First-principles data

Crystal & Symmetry & Case & Method & Remark & Result \\
\hline
CuCrSnSe4 & Imma & - & PBEsol & - & density of states within about 0.4 eV of the Fermi level 0.305 states/eV per atom; spin polarisation near the Fermi level 20.16 %; largest spin moment on one atom 2.662 μB \\
MnCo7 & P4/mmm & - & HSE06 & - & magnetic moment 1.45 μB per atom \\
Y2Au2In & #127 & - & PET-OMAD-S (machine-learned potential) & - & volume 22.7 Å³ per atom \\
Te2Se & R3m & -2.4% biaxial strain in the (0001) plane & rev-vdW-DF2 & - & volume 29.8 Å³ per atom \\
Hg4SrAs2 & #166 & uniaxially strained by -1.6% along [11-20] & PBEsol & - & density of states within about 0.2 eV of the Fermi level 0.304 states/eV per atom; uniaxial stress, positive in tension -0.402 GPa \\
Fe2P2O7 & P21/c & - & r2SCAN & - & magnetic moment 0.73 μB per atom \\
C12H14N4O6Hg & #2 & - & PBEsol+D3 & doubtful: it includes the strain energy of another functional's geometry & formation energy -0.45 eV per atom \\
BaOsGeO6 & #149 & +3.6% [1-100]/[11-20] shear strain & r2SCAN & - & theoretical band gap 0.18 eV \\
In2Al6As7Bi & #156 & - & PET-OMat-S (machine-learned potential) & - & formation energy -0.32 eV per atom \\
ordered In0.6Al0.4P & #12 & biaxially strained by -2.4% in the (001) plane & LDA & - & density of states within about 0.2 eV of the Fermi level 0.413 states/eV per atom \\
PbHgSeTe & #156 & - & revTPSS & - & theoretical smallest direct gap 0.497 eV \\
VSn3S2Se6 & #156 & - & r2SCAN+rVV10 & - & theoretical band gap 0.00 eV \\
Ga2Se3S2 & #8 & - & PBEsol & - & volume 22.6 Å³ per atom \\
Ga2SiSe & I-42d & +3% shear strain between [100] and [001] & HSE06 & - & onset of strong absorption (10 per μm) 2.505 eV; reflectance at 589 nm 33.30 %; refractive index at 589 nm 3.721; extinction coefficient at 589 nm 0.167; refractive index at 193 nm 1.782; extinction coefficient at 193 nm 2.661 \\
Na2MnSnS4 & #82 & - & DD-PBE0 & - & magnetic moment 0.00 μB per atom \\
LaZrPd6 & P4/mmm & - & PBEsol & - & formation energy -0.82 eV per atom \\